HLE16 run on triclinic Cd₇Se₃Te₄ [P1, #1] finished: theoretical widest gap near the Fermi level = 1.470 eV, theoretical gap between filled and empty levels = 1.470 eV